First-principles data

Formula & Symmetry & System & Theory & Remark & Result \\
\hline
Al$_{5}$Mn & P$\bar{6}$2m & +1.5% biaxial strain in the (0001) plane & r2SCAN & - & average in-plane stress (tensile positive) 4.105 GPa \\
RuIrW$_{2}$ & P4/mmm & - & MS-PBEl & - & cell volume per atom 14.7 Å³ per atom \\
MgCdSTe & Pmm2 & -3% biaxial strain in the (001) plane & r2SCAN & - & a 4.218 Å; cell length b 4.244 Å; c-axis length 6.317 Å; calculated density 4.352 g/cm³; mean distance to the closest neighbouring atom 2.568 Å; shortest Te nearest-neighbour distance 2.747 Å \\
Cd$_{4}$SnS$_{2}$Te$_{3}$ & R3m & - & LDA & - & formation enthalpy -0.34 eV/atom \\
MgSnPAs & I212121 & - & HSE12 & - & computed minimum vertical band gap 1.930 eV \\
Al$_{3}$PtMg$_{3}$Si$_{2}$ & P$\bar{6}$2m & - & r2SCAN & - & formation enthalpy -0.44 eV/atom \\
TiRuRhMg & F-43m & - & LDA & - & lowest ω$_{opt}$(Γ) (< 0 if imaginary) 187.7 1/cm \\
Al$_{2}$Co & Fm$\bar{3}$m & - & HSE06 & without LO-TO splitting & ω$_{max}$(Γ) 334 1/cm \\